ZnCd3Te4 in Pm-3m, cubic | DFT (PBEsol) | K0 58 GPa
Fe7Co in Pmmm | DFT (PBEsol) | K0 212 GPa
BaPdZn3 in Pm-3m, cubic | hybrid DFT (HSE06) | K0 54 GPa
Y8C2BiSb3 in Amm2, orthorhombic | DFT (PBEsol) | K0 72 GPa
CoPd5 in Cmmm, orthorhombic | MEAM (force field) | K0 233 GPa
Cu2MnSiSSe3 in Cm, monoclinic | PET-OMat-S (machine-learned potential) | K0 66 GPa
Co4PtNi4 in I4/mmm, tetragonal | SevenNet-l3i5 (machine-learned potential) | K0 231 GPa
Fe3Ni in R-3m, rhombohedral | MACE-MPA-0 (machine-learned potential) | K0 186 GPa
Ru2Ta2C3 in C2/m, monoclinic, in the unit cell of Cr2Ta2C3 | DFT (r2SCAN) | K0 376 GPa
Cs4Mg2SnSi in Amm2, orthorhombic | PET-OMat-S (machine-learned potential) | K0 11 GPa
NbP2 in P6/mmm | DFT (PBEsol) | K0 156 GPa
La2Rh3Cd in R-3m, rhombohedral, in the unit cell of La2Rh3Zn | PET-MAD-S 1.6 (machine-learned potential) | K0 143 GPa
LuTaN2 in P63/mmc, hexagonal | DFT (PBEsol) | K0 278 GPa
YAu3O6 in C2/m, monoclinic | DFT (PBEsol) | K0 106 GPa
Zr2PdNi3Al2 in P3m1, trigonal | EAM (force field) | K0 115 GPa
MnAl2HfO6 in R3, rhombohedral | DFT (PBEsol) (remark: not the ground state) | K0 186 GPa
Y6Ga3O2 in I4/mmm, tetragonal | DFT (r2SCAN) | K0 78 GPa
CsSbF4 in C2, monoclinic | DFT (r2SCAN) | K0 18 GPa
Pt16BiAs in C2/m, monoclinic | DFT (r2SCAN) | K0 233 GPa
VRu3 in Imm2, orthorhombic | PET-OMat-S (machine-learned potential) | K0 273 GPa
Ti5Cu4Al in P4/mmm, tetragonal | MACE-MPA-0 (machine-learned potential) | K0 118 GPa
Cs2MgGeS4 in I-42m, tetragonal | DFT (PBEsol) | K0 25 GPa
PdH2 in Fm-3m | hybrid DFT (HSE06) | K0 167 GPa
Fe4TiSi3 in P4/mmm, tetragonal | MACE-MPA-0 (machine-learned potential) | K0 273 GPa